With HSE06, we obtain for In$_2$Ga$_2$S$_3$Se$_3$ (space group #146) a formation energy of -0.5 eV/atom.

With PBEsol, we obtain for a neutral copper-on-indium antisite in AgCu$_3$In (space group #2) (30-atom cell) a density of states N(E) averaged over approximately E$_F$ ± 0.4 eV of 0.310 states/eV per atom.

Calculations on ScTiNi$_4$Ga$_2$ (space group #187) with LAK yield a density of states N(E) averaged over approximately E$_F$ ± 0.4 eV of 0.639 states/eV per atom.

With BEEF-vdW, we obtain for a (11$\bar{2}$0)-oriented surface of Ba$_2$AuP (space group #160) (11.4 Å film) a calculated bandgap of 0.7 eV.

With r²SCAN+rVV10, we obtain for a sheet of MoVSe$_2$Te$_2$ (space group #6) (1 layer) a density of states N(E) averaged over approximately E$_F$ ± 0.2 eV of 0.411 states/eV per atom, an electron spin polarization in an energy window around E$_F$ of -39.51 % and a maximum site-projected spin moment of 1.091 μB.

Calculations on a sheet of Cu2Te (space group Cmcm) (1 layer) with r²SCAN+rVV10 (remark: doubtful) yield a cleavage energy E$_{cl}$ of 0.6 J/m^2.

With r²SCAN+SOC, we obtain for Bi substituting for Al in Al (space group I4/mmm) (1 in 36) a ΔE$_{sub}$ of 2.2 eV.

Calculations on Cr substituting for Sn in Sr2SnO4 (space group P42/ncm) (1 in 4) with PBEsol yield a unit-cell parameter a of 5.687 Å, a unit-cell parameter c of 12.36 Å, an average bond length at the dopant site (6 nearest neighbors) of 1.932 Å and a volumetric strain based on volume per atom of -3.432 %.